{"compound": "WMoC", "space_group": "Pna21", "system": "(010) surface, 9.1 Å film", "method": "r2SCAN", "density of states within about 0.2 eV of the Fermi energy [states/eV per atom]": 0.548}
{"compound": "tetragonal dimanganese antimonide", "space_group": "P4/nmm", "system": "(100) surface plane, 3.9 Å film", "method": "PBEsol", "remark": "not the ground state; doubtful", "density of states within about 0.2 eV of the Fermi energy [states/eV per atom]": 0.874, "spin polarization around the Fermi energy [%]": -43.98}
{"compound": "rock-salt manganous oxide", "space_group": "Fm-3m", "system": "(001) surface plane, 13.0 Å film", "method": "vdW-DF-C09", "remark": "not the ground state", "density of states within about 0.2 eV of the Fermi energy [states/eV per atom]": 0.506, "spin polarization around the Fermi energy [%]": 30.85, "max. atomic spin moment m_s [μ_B]": 4.406}
{"compound": "Fe3CoPdNi", "space_group": "Amm2", "method": "PBEsol", "density of states within about 0.2 eV of the Fermi energy [states/eV per atom]": 0.858, "spin polarization around the Fermi energy [%]": -53.05, "max. atomic spin moment m_s [μ_B]": 2.772}
{"compound": "orthorhombic ordered Nb0.5Ta0.5Si", "space_group": "Amm2", "system": "(010) surface plane, 4.9 Å film", "method": "PBE", "density of states within about 0.2 eV of the Fermi energy [states/eV per atom]": 0.734}
{"compound": "orthorhombic NiPtSi2", "space_group": "Pmn21", "system": "(100) surface plane, 7.0 Å film", "method": "PBE", "density of states within about 0.2 eV of the Fermi energy [states/eV per atom]": 0.433}
{"compound": "trigonal CuAg", "space_group": "P3m1", "system": "(11-20) surface plane, 5.5 Å film", "method": "r2SCAN", "density of states within about 0.2 eV of the Fermi energy [states/eV per atom]": 0.343}
{"compound": "TiAs", "space_group": "P63/mmc", "method": "PBE", "density of states within about 0.2 eV of the Fermi energy [states/eV per atom]": 0.471}
{"compound": "epsilon-SnCu3", "space_group": "Pmmn", "system": "(100) surface plane, 8.5 Å film", "method": "PBEsol", "density of states within about 0.2 eV of the Fermi energy [states/eV per atom]": 0.312}
{"compound": "orthorhombic PtHfSi2", "space_group": "Pmc21", "system": "(010) surface plane, 6.8 Å film", "method": "r2SCAN", "density of states within about 0.2 eV of the Fermi energy [states/eV per atom]": 0.631}
{"compound": "orthorhombic Ni3Ta", "system": "(100) surface plane, 4.2 Å film", "method": "PBEsol", "density of states within about 0.2 eV of the Fermi energy [states/eV per atom]": 0.736}
{"compound": "face-centered cubic copper", "method": "PBE", "density of states within about 0.2 eV of the Fermi energy [states/eV per atom]": 0.278, "mean Fermi velocity ⟨v_F⟩ [10⁵ m/s]": 11.52}